First-principles data

Rb₂(N₃)I (P4/mbm, tetragonal) by r2SCAN+rVV10 → average net Bader charge per Rb atom 0.84 e, average net Bader charge per N atom -0.29 e, average net Bader charge per I atom -0.80 e
NaLi₄F₆ (Cmcm, orthorhombic) by DFT (r2SCAN) → average net Bader charge per Na atom 0.90 e, average net Bader charge per Li atom 0.91 e, average net Bader charge per F atom -0.76 e
V₂Pd₅Pt₅ (C2/m, monoclinic) by DFT (r2SCAN) → average net Bader charge per V atom 1.41 e, average net Bader charge per Pd atom -0.10 e, average net Bader charge per Pt atom -0.46 e
Ag₃MoBr₆Cl₂ (C2/m, monoclinic) by r2SCAN+U+rVV10 → average net Bader charge per Ag atom 0.69 e, average net Bader charge per Mo atom 1.56 e, average net Bader charge per Br atom -0.44 e, average net Bader charge per Cl atom -0.48 e
ordered BaCu₂Sn₀.₅Ge₁.₅ (P4̄m2, tetragonal) by DFT (r2SCAN) → average net Bader charge per Ba atom 1.23 e, average net Bader charge per Cu atom -0.22 e, average net Bader charge per Sn atom -0.05 e, average net Bader charge per Ge atom -0.51 e
Sc₃IrAl₃Ge₂ (P6̄2m, hexagonal) by DFT (r2SCAN) → average net Bader charge per Sc atom 1.54 e, average net Bader charge per Ir atom -4.57 e, average net Bader charge per Al atom 1.63 e, average net Bader charge per Ge atom -2.47 e
CaCu5-type LaCu₅ (P6/mmm, hexagonal) by DFT (r2SCAN) → average net Bader charge per La atom 1.48 e, average net Bader charge per Cu atom -0.30 e
Cu₂ZnGeSe₂S₂ (Pmn2₁, orthorhombic) by DFT (r2SCAN) → average net Bader charge per Cu atom 0.49 e, average net Bader charge per Zn atom 0.89 e, average net Bader charge per Ge atom 1.17 e, average net Bader charge per Se atom -0.66 e, average net Bader charge per S atom -0.85 e
Zr₃Co₂Ir (Cmmm, orthorhombic) by DFT (r2SCAN) → average net Bader charge per Zr atom 1.47 e, average net Bader charge per Co atom -1.15 e, average net Bader charge per Ir atom -2.11 e
RbAg3Te2 (C2/m) by r2SCAN+rVV10 → average net Bader charge per Rb atom 0.79 e, average net Bader charge per Ag atom 0.13 e, average net Bader charge per Te atom -0.58 e
LiTlZnSe₂ (C2/m, monoclinic) by DFT (r2SCAN) → average net Bader charge per Li atom 0.88 e, average net Bader charge per Tl atom 0.58 e, average net Bader charge per Zn atom 0.79 e, average net Bader charge per Se atom -1.12 e
Sc₃P₂S (P3̄m1, trigonal) by DFT (r2SCAN) → average net Bader charge per Sc atom 1.70 e, average net Bader charge per P atom -1.80 e, average net Bader charge per S atom -1.48 e
AgNO₃ (R3c, rhombohedral) by DFT (r2SCAN) → average net Bader charge per Ag atom 0.80 e, average net Bader charge per N atom 0.88 e, average net Bader charge per O atom -0.56 e
Sc4Pd2Ga (R-3m) by DFT (r2SCAN) → average net Bader charge per Sc atom 1.47 e, average net Bader charge per Pd atom -2.35 e, average net Bader charge per Ga atom -1.17 e
V₅Ge₃B (P6₃/mcm, hexagonal) by DFT (r2SCAN) → average net Bader charge per V atom 0.94 e, average net Bader charge per Ge atom -1.15 e, average net Bader charge per B atom -1.26 e
Sc₂IrZn (Fm3̄m, cubic) by DFT (r2SCAN) → average net Bader charge per Sc atom 1.57 e, average net Bader charge per Ir atom -2.42 e, average net Bader charge per Zn atom -0.71 e
Eu₃SbO₇ (Cmcm, orthorhombic) by DFT (r2SCAN) → average net Bader charge per Eu atom 2.09 e, average net Bader charge per Sb atom 3.06 e, average net Bader charge per O atom -1.33 e
CsNa3Pa4O12 (Im-3) by DFT (r2SCAN) → average net Bader charge per Cs atom 0.80 e, average net Bader charge per Na atom 0.89 e, average net Bader charge per Pa atom 2.96 e, average net Bader charge per O atom -1.28 e
NbS₂Br₂ (C2/m, monoclinic) by r2SCAN+rVV10 → average net Bader charge per Nb atom 1.76 e, average net Bader charge per S atom -0.34 e, average net Bader charge per Br atom -0.54 e
Gd₆C₃Cl₅ (C2/m, monoclinic) by DFT (r2SCAN) → average net Bader charge per Gd atom 1.73 e, average net Bader charge per C atom -2.16 e, average net Bader charge per Cl atom -0.78 e
Cs₂Se₂ (Pbam, orthorhombic) by r2SCAN+rVV10 → average net Bader charge per Cs atom 0.76 e, average net Bader charge per Se atom -0.76 e
Tl₃TiCl₇ (Cm, monoclinic) by r2SCAN+rVV10 → average net Bader charge per Tl atom 0.77 e, average net Bader charge per Ti atom 2.10 e, average net Bader charge per Cl atom -0.63 e
CaAu2Cl8 (C2/c) by r2SCAN+rVV10 → average net Bader charge per Ca atom 1.60 e, average net Bader charge per Au atom 0.84 e, average net Bader charge per Cl atom -0.41 e
Pu2H2I3Br (P3m1) by r2SCAN+rVV10 → average net Bader charge per Pu atom 1.74 e, average net Bader charge per H atom -0.58 e, average net Bader charge per I atom -0.56 e, average net Bader charge per Br atom -0.65 e